Simulation summary

compound & space group & case & theory & remark & result \\
\hline
cluster of 6 Mo atoms on the bare monoclinic WO$_3$(001) surface & - & most favorable adsorption geometry found, cluster unreacted with the surface & PBEsol & the same calculation in r2SCAN+rVV10 missed its lab check; an atom lies within the surface & excess energy per atom relative to the bulk metal 1.64 eV; average energy per atom needed to remove all atoms of the cluster from the surface to vacuum as free atoms 5.48 eV; E_4 + E_2 − E$_N$ (adsorbed clusters, N the total number of atoms) 0.06 eV \\
2H-molybdenum ditelluride & No. 194 & interstitial ruthenium & HSE06 & a lower state may be missing; less sure for a partly filled d or f shell; this method missed its lab check & (+1/0) donor level above the valence band 0.37 eV; (+1/0) donor level below the conduction band 0.84 eV; (0/-1) acceptor level above the valence band 0.80 eV; (0/-1) acceptor level below the conduction band 0.41 eV \\
a 5-atom Bi cluster on a free monolayer of MoS2, with one top S in 16 missing & - & lowest form found, unreacted with the surface & rev-vdW-DF2 & the same calculation in r2SCAN+rVV10 missed its lab check & average energy per atom needed to remove all atoms of the cluster from the surface to vacuum as free atoms 2.59 eV \\
hydroxylated monoclinic ZrO2(-111), with 4.5 bridging OH per nm² & - & band of the antisymmetric Si-C stretch of CH3 bonded to Si (mixed with the rock of CH3 bonded to Si; 2 modes per cell) at the reacting site after the step O-H* + SiMe3(NMe2) → O-SiMe3* + HNMe2, 1.3 nm² cell & r2SCAN+rVV10 & not checked against measurements; the product may have lower forms & infrared intensity per cell for polarization perpendicular to the surface 0.2 km/mol \\
a-Ga-Zn-O (cation ratio Ga:Zn = 1:5) & - & O atom (bonded to 1 Ga and 3 Zn; 3.71 Å from the defect) at an O vacancy with one H 2.3 Å away (charge -1; as H on metal; the missing O was bonded to 1 Ga and 3 Zn; the metals nearest to the vacant site are Zn at 1.3 Å, Ga at 1.5 Å, Zn at 2.0 Å, Zn at 2.4 Å and Zn at 3.5 Å) & r2SCAN & such values missed their lab check; a learned potential made the glass; metals trap two of the electrons, and in HSE06 such forms are almost never as stable as charge +1; the sign means little, as η is near 1 & ¹⁷O NMR quadrupolar coupling parameter C_Q -2.08 MHz; electric-field-gradient (EFG) asymmetry η 0.98 \\
antiferroelectric PZO & - & interstitial arsenic & G0W0 from r2SCAN + r2SCAN relaxation energies & a lower state may be missing; an unsure finite-size correction; the host's gap is unsure; not converged with the cell's size; not checked against measurements & (+5/+3) transition level above the valence band 1.66 eV \\
SiCl$_3$OH(ads) → SiCl$_2$OH(ads) + Cl(ads) on Mo$_3$Si(110) (Si termination, O precoverage 11.8 nm⁻²) & - & lateral cell area: 1.35 nm² & harmonic transition-state theory on RPBE//rev-vdW-DF2 & the surface itself rearranges; it may split as it lands; the layer has a lower arrangement that the search missed; the reactant is unbound in this method, so this means little & log10(k$_1$/s⁻¹), forward step, T = 200 °C -1.0; log10(k$_1$/s⁻¹), forward step, T = 300 °C 1.5; log10(k$_1$/s⁻¹), forward step, T = 400 °C 3.2 \\
alpha-quartz silicon dioxide & - & sulfur-vacancy pair (S$_\text{O}$–v$_\text{Si}$), charge -1, spin 1/2, about C1 symmetry, nucleus: Si with 4 O at 1.58 to 1.65 Å, 3.23 Å from the atom with the most spin & HSE06 & this charge is never the stable one & Voronoi atomic spin population ρ 0.011 electrons; local p-channel spin population (PAW-sphere projection) 0.003 electrons; N$_d$↑ − N$_d$↓ in the atom's PAW sphere 0.006 electrons \\
Dy2O3 & Ia-3 & interstitial B & r2SCAN & the spin is unsure; a lower state may be missing & no. of unpaired electrons for defect charge -2 1 \\
the reaction N2O* → N2* + O* on Ru(0001) precovered with 2.9 PF3 per nm² & - & 1.02 nm² cell & r2SCAN+rVV10//rev-vdW-DF2 & the same calculation in rev-vdW-DF2 missed its lab check on clean surfaces' barriers & activation barrier relative to the adsorbed reactant 0.14 eV; E$_a$ of the reverse step, with the products adsorbed apart as the reference 3.12 eV; apparent activation barrier, referenced to the gas-phase reactant -1.30 eV; change in transition-state energy from the clean surface, with both energies relative to the gas 0.15 eV \\
(V_O + 2H) defect near the interface of SiO$_2$ on the polar surfaces of GaN & - & 1.4 Å from the N-face GaN (000-1) interface (interface 2) into the amorphous SiO$_2$ & HSE06 & one site in one model; includes a wider rearrangement of the stack; the passivant doesn't stay bonded at the defect; a nearby site is lower; a lower state of another sort isn't counted; not checked against measurements & binding energy (positive if bound) relative to 2 separate atoms of interstitial H 3.9 Å into the amorphous SiO2 (Fermi level at the VBM of GaN) -3.70 eV \\
rearranged form of amorphous Si3N4 with F and NH & - & one impact of a neutral 5 eV H atom, incident along the normal, on a line that passes 1.77 Å from H 0.7 Å above the top and 1.30 Å from N at the top, slab at 0 K & r2SCAN molecular dynamics & not checked against measurements; one trajectory, not a mean; a learned potential made the glass & polar exit angle θ$_f$ of scattered H, measured from the normal 46 degrees; total scattering angle of reflected H with respect to the incident beam direction 134 degrees \\
Cu & Fm-3m & Mn-P pair (Mn on Cu's site and P on Cu's site), 108-site supercell & r2SCAN & not checked against measurements; only an order of magnitude, with no vibrational entropy & equilibrium log₁₀[c$_{pair}$/(c$_1$ c$_2$)] in dilute solution at 100 °C (c$_1$ and c$_2$ for unpaired atoms, all concentrations per host atom) 2.2; equilibrium log₁₀[c$_{pair}$/(c$_1$ c$_2$)] in dilute solution at 400 °C (c$_1$ and c$_2$ for unpaired atoms, all concentrations per host atom) 1.8 \\
gaseous As(NHMe)3 & - & name: tris(methylamino)arsine & binary-encounter-Bethe (BEB) theory on G0W0 levels//ωB97X-D3(BJ) & this method missed its lab check & peak electron-impact TICS 21.5 Å² \\
amorphous In-Ga-Zn oxide (In:Ga:Zn = 1:3:2) & - & O atom (bonded to 1 In, 1 Ga and 1 Zn; 2.94 Å from the defect) at an O vacancy (charge 0; the missing O was bonded to 2 In and 1 Ga; nearest metals In at 1.3 Å, In at 1.8 Å, Ga at 2.9 Å, Zn at 3.3 Å and Zn at 3.5 Å) & r2SCAN & such values missed their lab check; a learned potential made the glass & ¹⁷O NMR quadrupolar coupling parameter C_Q 4.64 MHz; electric-field-gradient (EFG) asymmetry η 0.62 \\
OH-terminated amorphous InGaZnO$_4$ (6.9 OH nm⁻²) & - & surface O atom (bonded to Ga and In, and to Ta of the adsorbate; 0.4 Å below the adsorbate-free surface's top heavy atom) beside the adsorbed product of the step O-H* + O-Ta(NtBu)(NEt2)2* → (O)2Ta(NtBu)(NEt2)* + HNEt2 (earlier: Ta(NtBu)(NEt2)3 binds at O-H and loses NEt2 as HNEt2), adsorbed at an areal density of 0.86/nm² & r2SCAN on r2SCAN+rVV10 geometries & one small patch, and a learned potential made the glass; the surface is metastable, as it has a lower form; the product may have lower forms & ground-state q$_{Bader}$(O) -1.27 e; QTAIM charge of O in the presence of the core hole, including the hole's charge -0.79 e \\